DFT results

At the PBEsol level, Sc3Ir2Sn [P4/mmm] shows an average volume per atom of 18.2 Å^3/atom. At the BEEF-vdW level, the neutral oxygen interstitial (O_i) in Ca2Au3Ga4Al [P-4m2] (cell size N_atoms = 30) shows an electronic density of states near the Fermi level (within about 0.4 eV) of 0.402 states/eV per atom. At the PBEsol+SOC level, VCr2Pt8 [Immm] shows an electronic density of states near the Fermi level (within about 0.4 eV) of 0.884 states/eV per atom, a largest single-site spin moment (m_max) of 2.501 μB and a largest magnitude of the atomic orbital moment μ_L of 0.045 μB. At the OFR2 level, Sb substituting for Ge (next to 2 Ni and 1 Pt) in Zr2PtNiGe4 [Pm] (1 in 16) (remark: doubtful: it includes the strain energy of another functional's geometry) shows a substitutional energy of 0.23 eV.